DFT results

Task: estimate the r²SCAN+U result for Np2AmO6 [P-3m1].
Answer: Fermi-level density of states 0.26 per eV per atom